corundum (Al2O3), arsenic-on-oxygen substitution (As_O), spin-polarized, total moment 1 μB at charge state 0 and 0 μB at charge state -1 by HISS (remark: such values missed their lab check) -> free-to-bound emission linewidth at 0 K (electron capture in charge state 0) 0.73 eV, PL FWHM (0 K, hole capture, initial charge -1) 0.72 eV
rutile GeO2, ruthenium-on-germanium substitution (Ru_Ge), spin-polarized, total moment 3 μB at charge state +1 and 2 μB at charge state 0 by HISS (remark: such values missed their lab check) -> free-to-bound emission linewidth at 0 K (electron capture in charge state +1) 0.57 eV
diamond cubic Si (space group Fd-3m), Sb on Si's site next to interstitial Si, net spin 0 μB at charge +1 and 1 μB at charge 0, in a metastable form at charge +1 by DD-r2SCAN (remark: it has rearranged away from the named sites; such values missed their lab check) -> free-to-bound emission linewidth at 0 K (electron capture in charge state +1) 0.06 eV, PL FWHM (0 K, hole capture, initial charge 0) 0.05 eV
4H-SiC (space group P63mc), C on Si's site next to F on C's site, on the hexagonal site of Si and the quasi-cubic site of C, and after taking an electron on the hexagonal site of C and the hexagonal site of Si, net spin 1 μB at charge -2 and 0 μB at charge -3, in a metastable form at charge -3 by HSE06 (remark: one charge is never the lowest (negative U); such values missed their lab check) -> PL FWHM (0 K, hole capture, initial charge -3) 0.34 eV
ordered Hf0.5Zr0.5O2 (space group Pc), oxygen-site vacancy next to a scandium-on-hafnium substitution (V_O–Sc_Hf), O site, 2 Hf + 1 Zr neighbours at a mean 2.11 Å, net moment 0 μB at charge +1 and 1 μB at charge 0 by r2SCAN (remark: the host also self-traps holes; such values missed their lab check) -> PL FWHM (0 K, hole capture, initial charge 0) 0.50 eV
beta-Ga2O3 (space group C2/m), N on O's site next to interstitial H, on the O site with 3 Ga neighbours at a mean 1.87 Å, net spin 1 μB at charge +1 and 0 μB at charge 0, in a metastable form at charge 0 by DD-r2SCAN (remark: one charge is never the lowest (negative U); such values missed their lab check) -> free-to-bound emission linewidth at 0 K (electron capture in charge state +1) 0.58 eV
monoclinic HfO2, hydrogen at an interstitial site next to a sulfur-on-oxygen substitution (H_i–S_O), at the O site with 3 Hf neighbors (average distance 2.08 Å), spin moment 1 μB in the +2 charge state and 0 μB in the +1 charge state by HISS (remark: it has rearranged away from the named sites; one charge is never the lowest (negative U); such values missed their lab check) -> free-to-bound emission linewidth at 0 K (electron capture in charge state +2) 0.65 eV
zinc-blende Si0.5Ge0.5, gold-on-silicon substitution (Au_Si), ordered alloy, total magnetic moment 1 μB for q = 0 and 0 μB for q = -1 by r2SCAN (remark: the spin is unsure; such values missed their lab check) -> free-to-bound emission linewidth at 0 K (electron capture in charge state 0) 0.08 eV, PL FWHM (0 K, hole capture, initial charge -1) 0.05 eV